Within HSE06, Sn on Hf's site next to Zr on Hf's site in monoclinic HfO2 (P21/c) (charge -1, spin 1/2, about C1 symmetry, nucleus: Hf with 7 O at 2.06 to 2.23 Å, 4.0 Å from the atom with the most spin) (remark: this charge is never the stable one; the isotropic part lacks core polarization) is found to have an isotropic component of the ¹⁷⁷Hf hyperfine tensor of 7.03 MHz and a ¹⁷⁷Hf anisotropic hyperfine parameter b (A∥ = a + 2b) of 0.79 MHz.
Within HSE06, F on O's site next to N on O's site in HfZrO4 (Pc) (polar orthorhombic phase, Hf and Zr in alternate (001) planes, charge -1, spin 1/2, on the O site with 1 Hf and 2 Zr at a mean 2.11 Å and the O site with 2 Hf and 2 Zr at a mean 2.19 Å, about C1 symmetry, nucleus: Hf with 7 O at 2.06 to 2.23 Å, 3.38 Å from the atom with the most spin) (remark: hardly checked against measurements for such a metal; the isotropic part lacks core polarization) is found to have an isotropic component of the ¹⁷⁷Hf hyperfine tensor of 25.4 MHz and a ¹⁷⁷Hf anisotropic hyperfine parameter b (A∥ = a + 2b) of -0.84 MHz.